α-cristobalite SiO₂(101) with a single-silanol density of 4.9 nm⁻², band of the bend of OH bonded to Si (the lower in wavenumber of 2 such; one mode per cell) at the reacting site before the step O-Ru(EtCp)* + N2H4 → O-Ru(NHNH2)* + EtCpH (earlier: Ru(EtCp)(dmpd) binds at O-H and loses dmpd as Hdmpd; dmpd = 2,4-dimethylpentadienyl), supercell cross-section 1.6 nm²
functional: r²SCAN+rVV10
fraction of the band's vibrational character from the assigned motion: 69 %